Calculated properties

cubic Mn7CdO12 (manganese cadmium oxide) (Im-3) by HSE06 => electronic density of states near the Fermi level (within about 0.4 eV) 0.099 states/eV per atom, spin polarization near EF 100 %, largest single-site spin moment (m_max) 3.598 μ_B
triclinic AuAg2In4 intermetallic (P-1) by GAM => electronic density of states near the Fermi level (within about 0.4 eV) 0.382 states/eV per atom
TiCu2Al3 (Pm), neutral Cu vacancy (9-fold site), 24-atom cell by r²SCAN => electronic density of states near the Fermi level (within about 0.4 eV) 0.431 states/eV per atom
rhombohedral Y2Hf3Zn2 intermetallic (R3m), Hg_Zn center (next to 4 Hf, 4 Y and 3 Zn), 1 in 8 by HISS => electronic density of states near the Fermi level (within about 0.4 eV) 0.523 states/eV per atom